Calculated properties

## W diffusion along the coincidence interface of Mo(110) with Si-terminated 3C-SiC(111), surface cell ratio 6:5, misorientation 19.5°, ε1 = 2.3% and ε2 = 0.2% in SiC
RPBE results
remark: the same calculation in r2SCAN missed its lab check; an idealized interface; may depend on the cell's width
energy barrier for migration along [-111] of the pair formed by W on a Mo site and a Mo vacancy: 2.21 eV
energy barrier for migration along [1-12] of the pair formed by W on a Mo site and a Mo vacancy: 2.21 eV
energy barrier for W interstitial or interstitialcy migration along [-111]: 1.32 eV
energy barrier for W interstitial or interstitialcy migration along [1-12]: 1.97 eV

## W diffusion along the Σ13 (510)[001] symmetric tilt grain boundary in bcc Mo
PBEsol results
remark: the same calculation in r2SCAN missed its lab check
energy barrier for migration along [001] of the pair formed by W on a Mo site and a Mo vacancy: 1.35 eV
energy barrier for migration along [1-50] of the pair formed by W on a Mo site and a Mo vacancy: 2.96 eV
energy barrier for W interstitial or interstitialcy migration along [001]: 1.41 eV